Relaxed structures from a DFT study of Ni(iPr-dad)2 adsorbed on Ni/Si-terminated NiSi(111) precovered with 3.9 CH3 per nm²

They can include metastable forms and reference structures, such as a clean host or a free molecule. Learned potentials proposed many of the starting structures, and made any amorphous part.

A slab (C22H50N4Ni57Si64), relaxed in rev-vdW-DF2 with the first 68 atoms held:
197
Lattice="12.7812 0 0 -2.3901 12.0786 0 0 0 30" pbc="T T F"
Si 12.391 1.375 6
Si 5.402 4.395 6
Si 11.195 7.415 6
Si 4.207 10.434 6
Ni 7.761 0.351 6.214
Ni 0.773 3.371 6.214
Ni 6.566 6.391 6.214
Ni -0.422 9.41 6.214
Si 2.795 2.331 6.349
Si 8.588 5.351 6.349
Si 1.6 8.37 6.349
Si 7.393 11.39 6.349
Si 8.068 2.721 6.425
Si 1.08 5.741 6.425
Si 6.873 8.76 6.425
Si -0.115 11.78 6.425
Ni 10.09 1.681 6.56
Ni 3.102 4.701 6.56
Ni 8.895 7.721 6.56
Ni 1.907 10.74 6.56
Si 5.46 0.657 6.774
Si 11.253 3.677 6.774
Si 4.265 6.697 6.774
Si 10.058 9.716 6.774
Ni 4.741 2.824 7.511
Ni 10.534 5.844 7.511
Ni 3.546 8.863 7.511
Ni 9.339 11.883 7.511
Ni 1.213 1.257 7.78
Ni 7.007 4.277 7.78
Ni 0.018 7.296 7.78
Ni 5.811 10.316 7.78
Si 7.483 0.404 8.517
Si 0.494 3.424 8.517
Si 6.288 6.443 8.517
Si -0.701 9.463 8.517
Ni 8.646 2.4 8.731
Ni 1.658 5.42 8.731
Ni 7.451 8.439 8.731
Ni 0.463 11.459 8.731
Si 10.668 1.36 8.866
Si 3.16 1.75 8.942
Si 3.68 4.379 8.866
Si 8.953 4.77 8.942
Si 9.473 7.399 8.866
Si 1.965 7.789 8.942
Si 2.485 10.419 8.866
Si 7.758 10.809 8.942
Ni 5.182 0.71 9.077
Ni 10.975 3.73 9.077
Ni 3.987 6.749 9.077
Ni 9.78 9.769 9.077
Si 6.345 2.706 9.291
Si -0.643 5.725 9.291
Si 5.15 8.745 9.291
Si -1.838 11.765 9.291
Ni -0.167 1.853 10.028
Ni 5.627 4.873 10.028
Ni -1.362 7.892 10.028
Ni 4.432 10.912 10.028
Ni 9.087 0.286 10.296
Ni 2.099 3.305 10.296
Ni 7.892 6.325 10.296
Ni 0.903 9.345 10.296
Si 8.368 2.453 11.033
Si 1.38 5.472 11.033
Si 7.173 8.492 11.033
Si 0.185 11.512 11.033
Ni 2.54 7.491 11.246
Ni 8.334 10.501 11.23
Ni 3.722 1.44 11.254
Ni 9.512 4.472 11.281
Si 11.537 3.388 11.43
Si 4.569 6.418 11.415
Si 9.824 6.844 11.44
Si 10.355 9.435 11.448
Si 2.84 9.863 11.44
Si 5.739 0.365 11.458
Si 11.024 0.788 11.475
Ni 6.05 2.721 11.54
Si 4.042 3.799 11.461
Ni -2.13 11.791 11.538
Ni -0.933 5.759 11.572
Ni 4.871 8.783 11.569
Si 0.248 7.756 11.747
Si 6.051 10.776 11.745
Si 1.433 1.716 11.773
Si 7.213 4.74 11.77
Ni 0.708 3.917 12.588
Ni 6.499 6.947 12.602
Ni 7.635 0.877 12.717
Ni -0.544 9.939 12.72
Ni 2.953 5.362 12.802
Ni 8.763 8.399 12.837
Ni 9.921 2.34 12.86
Ni 1.755 11.399 12.86
Si 3.383 1.398 13.64
Ni 10.287 6.458 13.632
Si 2.168 7.391 13.624
Ni 3.317 9.46 13.615
Si 7.983 10.44 13.609
Ni 11.544 0.444 13.672
Ni 4.556 3.465 13.667
Si 9.136 4.408 13.662
Si 6.614 2.542 13.825
Si -1.559 11.614 13.827
Si -0.566 5.36 13.932
Ni -0.164 7.598 13.896
Si 5.255 8.393 13.949
Ni 5.639 10.629 13.889
Ni 1.058 1.736 13.958
Si 11.862 2.844 13.994
Ni 6.833 4.744 13.951
Si 4.858 5.857 13.981
Si 10.632 8.756 14.17
Si 3.638 11.756 14.176
Si 9.314 0.543 14.307
Si 2.341 3.672 14.295
Si 8.105 6.713 14.314
Si 1.134 9.605 14.299
C 5.755 0.166 16.021
C 10.333 9.304 15.991
C 2.152 4.185 16.105
H 9.408 9.887 16.1
H 4.694 0.385 16.205
C 9.157 0.824 16.184
C 7.755 7.017 16.163
C 1.002 9.787 16.192
H 6.34 1.045 16.319
H 2.709 5.123 16.255
H 8.72 1.817 16.383
H 1.093 4.341 16.362
H 6.77 6.607 16.434
H 7.762 8.094 16.39
H -1.615 9.91 16.371
H 0.553 10.753 16.466
H 10.155 0.778 16.644
H 10.257 8.397 16.608
H 0.394 8.977 16.622
H 2.012 9.732 16.625
H 8.525 0.061 16.658
H 3.667 11.395 16.655
H -0.043 1.072 16.757
H 2.553 3.42 16.784
H 10.848 5.496 16.773
H 8.518 6.516 16.777
H 11.008 3.015 16.955
H 2.16 0.612 17.256
C 0.014 1.853 17.524
H -0.473 6.224 17.477
C 11.867 2.908 17.623
C 11.276 5.914 17.699
H 10.7 6.811 17.968
H 3.764 6.962 18.075
H 9.341 3.985 18.217
H 1.585 5.82 18.198
C 2.024 0.842 18.334
H 3.722 2.209 18.343
N 1.005 1.901 18.412
H 3.992 5.239 18.48
N -0.653 3.766 18.606
H -1.808 11.309 18.631
H 4.115 0.535 18.815
C 11.225 4.902 18.845
C 3.59 6.195 18.846
C 3.357 1.329 18.893
H 1.616 8.174 18.914
H -0.11 10.835 18.898
C -0.842 11.644 19.036
C 9.792 4.432 19.116
C 2.091 6.069 19.142
H 9.165 5.284 19.417
Ni 0.879 3.362 19.611
H 4.151 6.482 19.749
C 1.5 7.381 19.669
H 11.605 5.388 19.759
H 3.248 1.616 19.95
H 9.775 3.682 19.92
H 0.428 7.269 19.888
N 1.825 4.932 20.04
H -0.96 11.818 20.116
H 2.006 7.713 20.588
H 0.302 1.092 21.325
C 2.261 4.976 21.299
N 1.241 2.92 21.397
H 2.819 5.826 21.701
C 0.718 1.744 22.108
C 1.942 3.841 22.061
H 2.635 0.706 22.194
H 11.583 2.708 22.46
C 1.801 0.966 22.861
C 12.345 2.156 23.028
H 2.222 3.73 23.111
H 1.379 0.035 23.267
H 11.875 1.268 23.475
H 2.203 1.545 23.705
H -0.076 2.803 23.842

A slab (C22H50N4Ni57Si64), relaxed in rev-vdW-DF2 with the first 68 atoms held:
197
Lattice="12.7812 0 0 -2.3901 12.0786 0 0 0 30" pbc="T T F"
Si 12.391 1.375 6
Si 5.402 4.395 6
Si 11.195 7.415 6
Si 4.207 10.434 6
Ni 7.761 0.351 6.214
Ni 0.773 3.371 6.214
Ni 6.566 6.391 6.214
Ni -0.422 9.41 6.214
Si 2.795 2.331 6.349
Si 8.588 5.351 6.349
Si 1.6 8.37 6.349
Si 7.393 11.39 6.349
Si 8.068 2.721 6.425
Si 1.08 5.741 6.425
Si 6.873 8.76 6.425
Si -0.115 11.78 6.425
Ni 10.09 1.681 6.56
Ni 3.102 4.701 6.56
Ni 8.895 7.721 6.56
Ni 1.907 10.74 6.56
Si 5.46 0.657 6.774
Si 11.253 3.677 6.774
Si 4.265 6.697 6.774
Si 10.058 9.716 6.774
Ni 4.741 2.824 7.511
Ni 10.534 5.844 7.511
Ni 3.546 8.863 7.511
Ni 9.339 11.883 7.511
Ni 1.213 1.257 7.78
Ni 7.007 4.277 7.78
Ni 0.018 7.296 7.78
Ni 5.811 10.316 7.78
Si 7.483 0.404 8.517
Si 0.494 3.424 8.517
Si 6.288 6.443 8.517
Si -0.701 9.463 8.517
Ni 8.646 2.4 8.731
Ni 1.658 5.42 8.731
Ni 7.451 8.439 8.731
Ni 0.463 11.459 8.731
Si 10.668 1.36 8.866
Si 3.16 1.75 8.942
Si 3.68 4.379 8.866
Si 8.953 4.77 8.942
Si 9.473 7.399 8.866
Si 1.965 7.789 8.942
Si 2.485 10.419 8.866
Si 7.758 10.809 8.942
Ni 5.182 0.71 9.077
Ni 10.975 3.73 9.077
Ni 3.987 6.749 9.077
Ni 9.78 9.769 9.077
Si 6.345 2.706 9.291
Si -0.643 5.725 9.291
Si 5.15 8.745 9.291
Si -1.838 11.765 9.291
Ni -0.167 1.853 10.028
Ni 5.627 4.873 10.028
Ni -1.362 7.892 10.028
Ni 4.432 10.912 10.028
Ni 9.087 0.286 10.296
Ni 2.099 3.305 10.296
Ni 7.892 6.325 10.296
Ni 0.903 9.345 10.296
Si 8.368 2.453 11.033
Si 1.38 5.472 11.033
Si 7.173 8.492 11.033
Si 0.185 11.512 11.033
Ni 2.54 7.489 11.246
Ni 8.334 10.501 11.231
Ni 3.723 1.44 11.254
Ni 9.512 4.472 11.282
Si 11.537 3.388 11.429
Si 4.569 6.417 11.416
Si 9.825 6.843 11.438
Si 10.355 9.435 11.449
Si 2.841 9.862 11.439
Si 5.739 0.364 11.458
Si 11.025 0.788 11.475
Ni 6.05 2.72 11.54
Si 4.042 3.799 11.462
Ni -2.13 11.791 11.539
Ni -0.933 5.758 11.572
Ni 4.871 8.782 11.569
Si 0.248 7.755 11.746
Si 6.051 10.776 11.745
Si 1.433 1.715 11.771
Si 7.213 4.74 11.77
Ni 0.709 3.916 12.589
Ni 6.499 6.946 12.604
Ni 7.635 0.876 12.715
Ni -0.543 9.936 12.721
Ni 2.952 5.359 12.806
Ni 8.762 8.397 12.837
Ni 9.92 2.338 12.859
Ni 1.755 11.397 12.86
Si 3.382 1.395 13.64
Ni 10.288 6.455 13.629
Si 2.17 7.389 13.624
Ni 3.318 9.458 13.613
Si 7.983 10.438 13.611
Ni 11.542 0.441 13.671
Ni 4.555 3.462 13.668
Si 9.135 4.405 13.662
Si 6.612 2.54 13.824
Si -1.56 11.609 13.829
Si -0.566 5.357 13.933
Ni -0.163 7.594 13.895
Ni 5.639 10.628 13.888
Ni 1.056 1.732 13.955
Si 11.862 2.841 13.991
Ni 6.832 4.742 13.951
Si 4.857 5.855 13.982
Si 5.256 8.392 13.95
Si 10.632 8.752 14.168
Si 3.638 11.754 14.174
Si 9.312 0.543 14.306
Si 2.341 3.667 14.299
Si 8.108 6.709 14.314
Si 1.135 9.6 14.3
C 5.754 0.164 16.018
C 10.337 9.292 15.991
C 2.144 4.153 16.117
H 9.415 9.882 16.104
H 4.694 0.39 16.202
C 9.15 0.832 16.181
C 7.772 7.011 16.166
C 1.017 9.77 16.196
H 6.344 1.04 16.319
H 2.735 5.064 16.3
H 8.702 1.821 16.373
H 1.087 4.346 16.358
H 7.733 8.089 16.385
H -1.607 9.89 16.372
H 6.811 6.559 16.457
H 0.59 10.743 16.482
H 10.147 0.799 16.644
H 10.255 8.383 16.604
H 0.397 8.968 16.625
H 2.029 9.691 16.62
H 8.524 0.064 16.657
H -0.188 1.081 16.716
H 3.66 11.39 16.652
H 2.499 3.356 16.787
H 10.939 5.572 16.836
H 8.567 6.551 16.771
H 10.979 3.118 16.956
H 1.946 0.463 17.217
C -0.1 1.829 17.511
H -0.34 6.202 17.545
C 11.817 2.935 17.635
C 11.393 5.952 17.766
H 10.872 6.88 18.047
H 3.882 6.701 18.247
C 1.841 0.679 18.301
H 3.605 1.957 18.3
H 9.35 4.128 18.269
H 1.653 5.663 18.331
N 0.879 1.788 18.412
N -0.667 3.743 18.649
H 4.028 4.961 18.613
H -2.068 11.216 18.593
H 3.92 0.26 18.749
C 3.204 1.091 18.846
H -0.39 10.652 18.818
C 11.284 4.931 18.901
C 3.669 5.925 18.999
C -1.079 11.493 18.987
H 1.783 7.992 19.107
C 9.826 4.545 19.171
C 2.164 5.863 19.283
H 9.249 5.431 19.475
Ni 0.822 3.209 19.661
H 11.693 5.382 19.82
C 1.632 7.187 19.843
H 3.124 1.37 19.907
H 4.237 6.167 19.91
H 9.765 3.794 19.972
N 1.84 4.715 20.146
H 0.556 7.118 20.061
H -1.167 11.648 20.071
H 2.153 7.473 20.769
H 0.148 0.9 21.301
N 1.165 2.683 21.43
C 2.278 4.694 21.405
H 2.876 5.501 21.837
H 2.493 0.383 22.074
C 0.615 1.494 22.1
C 1.91 3.545 22.124
H 11.534 2.512 22.566
C 1.689 0.64 22.778
C 12.291 1.903 23.079
H 2.191 3.379 23.167
H -1.143 11.783 23.152
H 11.801 1.012 23.498
H 2.139 1.161 23.636
H -0.078 2.493 23.912

A slab (C22H50N4Ni57Si64), relaxed in rev-vdW-DF2 with the first 68 atoms held:
197
Lattice="12.7812 0 0 -2.3901 12.0786 0 0 0 30" pbc="T T F"
Si 12.391 1.375 6
Si 5.402 4.395 6
Si 11.195 7.415 6
Si 4.207 10.434 6
Ni 7.761 0.351 6.214
Ni 0.773 3.371 6.214
Ni 6.566 6.391 6.214
Ni -0.422 9.41 6.214
Si 2.795 2.331 6.349
Si 8.588 5.351 6.349
Si 1.6 8.37 6.349
Si 7.393 11.39 6.349
Si 8.068 2.721 6.425
Si 1.08 5.741 6.425
Si 6.873 8.76 6.425
Si -0.115 11.78 6.425
Ni 10.09 1.681 6.56
Ni 3.102 4.701 6.56
Ni 8.895 7.721 6.56
Ni 1.907 10.74 6.56
Si 5.46 0.657 6.774
Si 11.253 3.677 6.774
Si 4.265 6.697 6.774
Si 10.058 9.716 6.774
Ni 4.741 2.824 7.511
Ni 10.534 5.844 7.511
Ni 3.546 8.863 7.511
Ni 9.339 11.883 7.511
Ni 1.213 1.257 7.78
Ni 7.007 4.277 7.78
Ni 0.018 7.296 7.78
Ni 5.811 10.316 7.78
Si 7.483 0.404 8.517
Si 0.494 3.424 8.517
Si 6.288 6.443 8.517
Si -0.701 9.463 8.517
Ni 8.646 2.4 8.731
Ni 1.658 5.42 8.731
Ni 7.451 8.439 8.731
Ni 0.463 11.459 8.731
Si 10.668 1.36 8.866
Si 3.16 1.75 8.942
Si 3.68 4.379 8.866
Si 8.953 4.77 8.942
Si 9.473 7.399 8.866
Si 1.965 7.789 8.942
Si 2.485 10.419 8.866
Si 7.758 10.809 8.942
Ni 5.182 0.71 9.077
Ni 10.975 3.73 9.077
Ni 3.987 6.749 9.077
Ni 9.78 9.769 9.077
Si 6.345 2.706 9.291
Si -0.643 5.725 9.291
Si 5.15 8.745 9.291
Si -1.838 11.765 9.291
Ni -0.167 1.853 10.028
Ni 5.627 4.873 10.028
Ni -1.362 7.892 10.028
Ni 4.432 10.912 10.028
Ni 9.087 0.286 10.296
Ni 2.099 3.305 10.296
Ni 7.892 6.325 10.296
Ni 0.903 9.345 10.296
Si 8.368 2.453 11.033
Si 1.38 5.472 11.033
Si 7.173 8.492 11.033
Si 0.185 11.512 11.033
Ni 3.724 1.44 11.244
Ni 8.332 10.501 11.233
Ni 9.513 4.472 11.279
Ni 2.538 7.493 11.257
Si 5.745 0.37 11.449
Si 11.537 3.388 11.431
Si 4.567 6.417 11.423
Si 9.826 6.84 11.442
Si 10.348 9.431 11.445
Si 2.841 9.864 11.441
Si 11.025 0.788 11.475
Ni 6.048 2.725 11.537
Si 4.038 3.804 11.465
Ni -2.132 11.79 11.535
Ni -0.93 5.758 11.575
Ni 4.87 8.784 11.576
Si 6.051 10.775 11.746
Si 1.432 1.717 11.76
Si 7.213 4.741 11.77
Si 0.249 7.757 11.755
Ni 0.703 3.92 12.597
Ni 6.5 6.947 12.609
Ni 7.638 0.876 12.71
Ni -0.549 9.939 12.705
Ni 2.949 5.369 12.826
Ni 8.764 8.393 12.843
Ni 1.763 11.41 12.844
Ni 9.919 2.337 12.852
Si 3.385 1.394 13.621
Ni 10.304 6.452 13.634
Si 2.16 7.412 13.643
Ni 3.302 9.471 13.627
Si 7.99 10.436 13.619
Ni 11.54 0.439 13.671
Ni 4.561 3.47 13.666
Si 9.144 4.404 13.66
Si 6.614 2.541 13.82
Si -1.578 11.594 13.819
Ni 1.046 1.712 13.931
Si -0.537 5.369 13.945
Ni -0.159 7.615 13.909
Ni 5.643 10.627 13.893
Si 11.853 2.833 13.998
Ni 6.835 4.743 13.951
Si 4.861 5.862 13.993
Si 5.235 8.392 13.955
Si 10.626 8.748 14.19
Si 3.647 11.765 14.172
Si 9.312 0.545 14.301
Si 2.34 3.639 14.275
Si 8.122 6.698 14.313
Si 1.109 9.659 14.303
C 5.808 0.186 16.019
C 10.317 9.25 16.027
C 2.16 3.91 16.134
C 0.876 10.082 16.146
H 4.783 0.528 16.219
C 9.216 0.9 16.169
C 7.798 6.97 16.175
H 9.244 9.413 16.2
H 0.517 11.121 16.232
H 6.499 0.987 16.313
H 8.681 1.848 16.345
H -1.936 10.168 16.314
H 2.385 4.955 16.39
H 7.378 7.973 16.351
H 10.243 0.999 16.549
H 1.151 3.672 16.501
H 7.077 6.224 16.545
H 2.879 3.253 16.64
H 0.144 9.428 16.636
H 3.629 11.382 16.646
H 8.711 0.094 16.721
H 8.732 6.869 16.747
H 10.659 8.43 16.682
H 1.834 10.002 16.678
H 11.539 5.78 16.815
H 2.909 7.955 16.858
H 0.714 7.462 17.038
H 11.325 3.399 17.11
H 3.857 6.498 17.224
C -0.456 5.681 17.571
C 3.474 7.439 17.649
C 0.603 6.597 17.696
H 4.341 8.07 17.901
H 9.669 4.942 18.129
H 4.972 2.343 18.193
C 11.377 3.58 18.205
H 9.242 3.241 18.437
H 3.725 4.452 18.434
N -0.392 4.636 18.397
H 0.014 1.959 18.469
H 3.243 1.986 18.463
N 1.482 6.291 18.647
H 11.086 1.486 18.676
C 9.98 4.028 18.656
C 11.822 2.281 18.867
C 4.15 2.407 18.921
C 2.627 7.184 18.9
H 1.506 9.058 18.862
C 3.92 3.863 19.342
H 6.001 4.463 19.323
Ni 1.059 4.738 19.617
H 3.251 6.657 19.636
C 2.144 8.486 19.55
H 9.957 4.233 19.736
H 4.411 1.786 19.793
H 3.003 9.115 19.827
H 11.929 2.402 19.955
C 5.159 4.444 20.032
N 2.691 3.968 20.149
H 4.98 5.471 20.38
H 1.562 8.266 20.457
H -0.977 6.343 20.712
H 5.466 3.838 20.898
H 11.239 3.996 21.303
C 2.688 3.501 21.396
N 0.511 4.243 21.352
C -1.092 6.039 21.762
H 3.567 3.05 21.861
C -0.81 4.542 21.923
C 1.46 3.638 22.065
H 10.666 6.276 22.091
H -0.384 6.624 22.369
H 1.307 3.295 23.088
C 11.774 4.095 23.37
H 11.919 3.012 23.493
H 10.747 4.332 23.681
H -0.321 4.621 24.052

A slab (C22H50N4Ni57Si64), relaxed in rev-vdW-DF2 with the first 68 atoms held:
197
Lattice="12.7812 0 0 -2.3901 12.0786 0 0 0 30" pbc="T T F"
Si 12.391 1.375 6
Si 5.402 4.395 6
Si 11.195 7.415 6
Si 4.207 10.434 6
Ni 7.761 0.351 6.214
Ni 0.773 3.371 6.214
Ni 6.566 6.391 6.214
Ni -0.422 9.41 6.214
Si 2.795 2.331 6.349
Si 8.588 5.351 6.349
Si 1.6 8.37 6.349
Si 7.393 11.39 6.349
Si 8.068 2.721 6.425
Si 1.08 5.741 6.425
Si 6.873 8.76 6.425
Si -0.115 11.78 6.425
Ni 10.09 1.681 6.56
Ni 3.102 4.701 6.56
Ni 8.895 7.721 6.56
Ni 1.907 10.74 6.56
Si 5.46 0.657 6.774
Si 11.253 3.677 6.774
Si 4.265 6.697 6.774
Si 10.058 9.716 6.774
Ni 4.741 2.824 7.511
Ni 10.534 5.844 7.511
Ni 3.546 8.863 7.511
Ni 9.339 11.883 7.511
Ni 1.213 1.257 7.78
Ni 7.007 4.277 7.78
Ni 0.018 7.296 7.78
Ni 5.811 10.316 7.78
Si 7.483 0.404 8.517
Si 0.494 3.424 8.517
Si 6.288 6.443 8.517
Si -0.701 9.463 8.517
Ni 8.646 2.4 8.731
Ni 1.658 5.42 8.731
Ni 7.451 8.439 8.731
Ni 0.463 11.459 8.731
Si 10.668 1.36 8.866
Si 3.16 1.75 8.942
Si 3.68 4.379 8.866
Si 8.953 4.77 8.942
Si 9.473 7.399 8.866
Si 1.965 7.789 8.942
Si 2.485 10.419 8.866
Si 7.758 10.809 8.942
Ni 5.182 0.71 9.077
Ni 10.975 3.73 9.077
Ni 3.987 6.749 9.077
Ni 9.78 9.769 9.077
Si 6.345 2.706 9.291
Si -0.643 5.725 9.291
Si 5.15 8.745 9.291
Si -1.838 11.765 9.291
Ni -0.167 1.853 10.028
Ni 5.627 4.873 10.028
Ni -1.362 7.892 10.028
Ni 4.432 10.912 10.028
Ni 9.087 0.286 10.296
Ni 2.099 3.305 10.296
Ni 7.892 6.325 10.296
Ni 0.903 9.345 10.296
Si 8.368 2.453 11.033
Si 1.38 5.472 11.033
Si 7.173 8.492 11.033
Si 0.185 11.512 11.033
Ni 8.337 10.497 11.222
Ni 3.722 1.442 11.255
Ni 9.515 4.47 11.277
Ni 2.538 7.491 11.253
Si 11.542 3.387 11.432
Si 4.564 6.413 11.422
Si 9.828 6.841 11.439
Si 10.36 9.435 11.445
Si 2.839 9.865 11.438
Si 5.737 0.366 11.455
Si 11.028 0.785 11.474
Ni 6.047 2.722 11.539
Si 4.038 3.801 11.468
Ni -2.127 11.79 11.538
Ni -0.931 5.758 11.579
Ni 4.869 8.781 11.567
Si 6.054 10.771 11.736
Si 1.43 1.719 11.771
Si 7.216 4.738 11.767
Si 0.245 7.758 11.751
Ni 0.706 3.923 12.601
Ni 6.5 6.943 12.593
Ni 7.637 0.87 12.707
Ni -0.544 9.94 12.725
Ni 2.95 5.362 12.822
Ni 8.768 8.396 12.827
Ni 9.919 2.335 12.856
Ni 1.756 11.401 12.861
Si 3.381 1.397 13.642
Ni 10.28 6.457 13.637
Si 2.158 7.392 13.633
Ni 3.308 9.454 13.61
Si 7.999 10.435 13.598
Ni 11.553 0.446 13.669
Ni 4.559 3.461 13.674
Si 9.137 4.407 13.653
Si 6.617 2.536 13.818
Si -1.554 11.615 13.83
Ni 6.836 4.745 13.948
Ni -0.169 7.597 13.9
Si 5.237 8.377 13.946
Ni 5.643 10.611 13.876
Ni 1.055 1.736 13.952
Si 11.857 2.837 13.996
Si -0.578 5.358 13.954
Si 4.864 5.858 13.994
Si 10.627 8.755 14.178
Si 3.647 11.748 14.164
Si 9.318 0.526 14.282
Si 2.345 3.666 14.313
Si 8.095 6.729 14.313
Si 1.128 9.615 14.311
C 5.818 0.144 16.016
C 10.35 9.273 16.012
C 7.743 7.154 16.139
H 4.795 0.489 16.224
C 9.212 0.72 16.164
C 2.167 4.09 16.158
C 0.988 9.831 16.198
H 9.374 9.758 16.156
H 6.519 0.931 16.324
H 7.694 8.246 16.263
H 1.132 4.378 16.397
H 2.837 4.927 16.406
H -1.656 9.969 16.356
H 10.242 0.769 16.549
H 8.691 1.645 16.453
H 7.371 4.29 16.472
H 6.777 6.727 16.451
H 0.558 10.811 16.457
H 10.395 8.365 16.636
H 0.365 9.04 16.639
H 1.993 9.759 16.639
H 3.632 11.328 16.627
H 6.312 11.939 16.623
H 9.954 4.487 16.704
H 2.44 3.219 16.773
H 8.527 6.752 16.798
H 11.937 2.791 16.978
H 5.578 2.989 17.231
C 7.923 3.925 17.346
C 9.322 4.028 17.473
H -0.995 5.315 17.644
H 5.509 5.352 17.945
C 12.029 2.574 18.055
H 11.668 1.552 18.229
H 0.317 2.61 18.316
C 5.84 3.219 18.284
N 7.309 3.319 18.36
N 9.8 3.518 18.605
H 4.092 4.478 18.581
C 5.188 4.561 18.64
H 9.868 0.414 18.734
C -0.992 5.012 18.703
H 6.642 10.173 18.846
H 5.804 1.133 18.89
C 11.243 3.591 18.888
H 5.302 11.34 19.027
H 4.243 1.981 19.062
H 0.047 5.064 19.06
C 5.333 2.087 19.169
H 11.187 5.736 19.272
C 6.214 10.949 19.5
Ni 8.488 2.758 19.728
H 5.46 4.868 19.66
H 9.014 10.851 19.695
C 7.228 12.077 19.719
H 11.344 3.319 19.952
H 5.568 2.283 20.226
H 8.042 5.424 20.208
C 8.521 11.571 20.365
N 9.002 1.111 20.46
H 5.934 10.479 20.456
H 11.607 0.324 20.551
C 7.986 5.545 21.299
H 8.33 11.061 21.321
N 7.903 3.11 21.496
H 6.23 4.336 21.539
H 7.46 6.485 21.526
H 9.014 5.615 21.687
C 8.739 0.98 21.758
C 7.262 4.358 21.939
H 8.985 0.08 22.327
C 8.112 2.099 22.338
H 7.835 2.133 23.392
C 7.167 4.531 23.456
H 6.705 5.503 23.679
H 6.547 3.757 23.929
H 8.165 4.514 23.919
